Calculated properties

[HSE06] m-HfO₂, Sn_Hf-Ta_Hf associate, charge 0, spin 1/2, about C1 symmetry, nucleus: Sn with 7 O at 2.05 to 2.44 Å, part of the defect and with the most spin (remark: this charge is never the stable one): ∫(ρ↑ − ρ↓) dV over the atom's Voronoi cell = 0.379 electrons, Ns↑ − Ns↓ in the atom's PAW sphere = 0.500 electrons, p-orbital spin population in the atom's PAW sphere = 0.036 electrons, integrated d spin density inside the atomic PAW sphere = -0.001 electrons, f-projected spin magnetization within the atom's PAW sphere = 0.003 electrons
[r2SCAN on HSE06 geometries] 4H-SiC in P6₃mc, Be_Si-Ti_Si associate, 4H polytype, charge -1, spin 1/2, on the hexagonal site of Si and the quasi-cubic site of Si, about C1 symmetry, nucleus: Ti with 4 C at 1.95 to 2.06 Å, part of the defect, 4.42 Å from the atom with the most spin: ∫(ρ↑ − ρ↓) dV over the atom's Voronoi cell = 0.016 electrons